Computed values

GeSi3O8 (P321) was studied in SevenNet-0+D3(BJ) (machine-learned potential), where its relative energy vs. P3 ordering equals -3.916 meV atom⁻¹.